First-principles data

Crystal; System; Method; Remark; Shortest Mn-Ni distance from the solute [Å]; Shortest Mn-Al distance from the solute [Å]; Bader charge of the Mn solute [e]; Hirshfeld magnetic moment of the Mn solute [μB]; Voronoi volume of the Mn solute [Å³]
substitutional Mn on the Al sublattice at the NiAl(110)/bilayer graphene coincidence interface; most stable solute position, coverage one atom per 1.04 nm², 9:20 matching of surface cells, rotation 30°, graphene strain 0.8% and -1.2%; r2SCAN+rVV10; an idealized interface, with no sites tried inside the graphene; 2.42; 2.85; 0.60; 3.54; 11.7